DFT results

harmonic transition-state theory on RPBE//rev-vdW-DF2 run on bond scission in SiHF* yielding SiF* + H* on hexagonal MoSi2(10-11) terminated by Si atoms (remark: an earlier saddle may be higher; no saddle was found on the path) finished: log₁₀ of the forward rate constant kf (s⁻¹) at 200 °C = 12.1, log₁₀ of the forward rate constant kf (s⁻¹) at 300 °C = 12.3, log₁₀ of the forward rate constant kf (s⁻¹) at 400 °C = 12.5, log10 of the site-normalized backward rate constant in s⁻¹ at unit coverages, 300 °C = 8.7
transition-state theory on r²SCAN+rVV10 run on amorphous TiO2 with 4.1 OH per nm², reaction MoF6 → MoF5* + F*, 1.46 nm² cell, gas at 10 Pa (remark: this method missed its lab check on sticking probabilities; a lower path may exist; one patch of a glass that a learned potential made) finished: log10 of the forward prefactor in s⁻¹ at 250 °C, with the adsorbed state as the initial state = 14.1, log10[k(250 °C)/s⁻¹] for the adsorbed precursor state reacting = 9.0